r²SCAN gives a single F atom inserted into amorphous WSi2 (most stable site in one supercell, with Si atoms at 1.68, 2.22 and 2.74 Å) (remark: a learned potential made the glass) a F vib. freq. (lowest of 3, fixed host) of 189 cm-1, a vibrational wavenumber of F in the frozen host (intermediate of three modes) of 232 cm-1 and a highest of the three local vibrational mode (LVM) frequencies of F in the frozen host of 515 cm-1.